{"formula": "bare Mo(110)", "case": "band of the antisymmetric C-H stretch of CH3 bonded to Si (2 modes per cell) at the reacting site after the step SiMe3(NMe2) → SiMe3* + NMe2*, 1.1 nm² cell", "xc": "PBEsol", "remark": "the product may have lower forms", "⟨d⟩ of the stretching bonds [Å]": 1.103}
{"formula": "hexagonal BN", "case": "C-for-B substitution next to an Al-for-B substitution, at the measured lattice, charge 0, C1 symmetry, atom: the defect's C, with 3 N as neighbours", "xc": "HSE06", "Einstein frequency along the stiffest axis (all other atoms fixed) [cm-1]": 1189}